Simulation summary

Within DFT-LDA, In3GaSe4 in Pm (remark: doubtful: it includes the strain energy of another functional's geometry) is found to have a formation energy of -0.5 eV/atom.
Hf2CN in R-3m was studied in PET-OMat-S (machine-learned potential), where its formation energy equals -1.5 eV/atom.
Rb2KAsCl6 in Fm-3m was studied in SCAN (remark: doubtful: it includes the strain energy of another functional's geometry), where its formation energy equals -1.7 eV/atom.
TaNbAsP in Imm2 was studied in PET-OMAD-S (machine-learned potential), where its formation energy equals -0.9 eV/atom.
CoCu3 in C2/c was studied in DFT (PBE) (remark: doubtful: it includes the strain energy of another functional's geometry), where its formation energy equals 0.1 eV/atom.
VCoSi in F-43m was studied in DFT-LDA (remark: doubtful: it includes the strain energy of another functional's geometry), where its formation energy equals -0.6 eV/atom.
A freestanding sheet of SnPtS4 in C2/m (1-layer) was studied in PET-OMat-S+D3(BJ) (machine-learned potential), where its formation energy equals -0.4 eV/atom.
Within revTPSS, CsRbKScH6 in F-43m (remark: doubtful: it includes the strain energy of another functional's geometry) is found to have a formation energy of -0.4 eV/atom.